Calculations on a slab cut parallel to the (111) plane of Mo (~10 Å thick, outermost Mo replaced by Ag) with GGA-PBEsol yield a work function of 4.22 eV.

With HSE06, we obtain for a slab cut parallel to the (10-11) plane of Sb (slab thickness of about 11 Å) (remark: doubtful: this k-mesh is coarse for a metal) a work function of 4.73 eV.

With GGA-PBEsol, we obtain for the (010) surface plane of SnCuAg2 [P2_1/m, no. 11] (4.6 Å thick) a work function of 4.50 eV.

With GGA-PBEsol, we obtain for the (11-20) surface plane of NbTaC [P3m1, no. 156] (7.8 Å thick) a work function of 3.56 eV.

With GGA-PBE, we obtain for a slab cut parallel to the (0001) plane of Rh (~11 Å thick, outermost Rh replaced by Co) a work function of 4.70 eV.

Calculations on the (001) surface of Ru2Al3 [I4/mmm] (7.1 Å film) with GGA-PBEsol yield a work function of 3.40 eV.

Calculations on a freestanding sheet of NbSeTe [P6_3mc, no. 186] (5 ML) with LDA (remark: doubtful) yield a work function of 5.34 eV.

Calculations on the (001) surface plane of SnNiCu2 [Cmcm, no. 63] (4.3 Å thick) with r²SCAN yield a work function of 4.51 eV.

Calculations on the (001) surface plane of B20-type MnGe (7.0 Å thick) with GGA-PBEsol yield a work function of 4.42 eV.

With GGA-PBE, we obtain for the (11-20) surface plane of In2CN [R-3m, no. 166] (8.4 Å thick) a work function of 4.49 eV.

Calculations on I substituting for Se (next to 3 Bi) in a sheet of Bi3SbSe3Te3 (1 in 6) with HSE06 yield a work function of 4.37 eV.

With GGA-PBEsol, we obtain for the (110) surface plane of α-WB [I4_1/amd, no. 141] (4.4 Å thick) a work function of 4.77 eV.

Calculations on the (001) surface of rock-salt LaP [Fm-3m] (9.1 Å film) with GGA-PBE yield a work function of 3.70 eV.

With GGA-PBEsol, we obtain for the (010) surface plane of ordered Hf0.5Ti0.5Ge [Amm2, no. 38] (3.8 Å thick) a work function of 4.15 eV.

With r²SCAN, we obtain for the (110) surface plane of Al2NiRh [P4/mmm, no. 123] (6.2 Å thick) a work function of 4.82 eV.

Calculations on the (111) surface plane of δ-TiH2 (23.0 Å thick) with GGA-PBE yield a work function of 4.14 eV.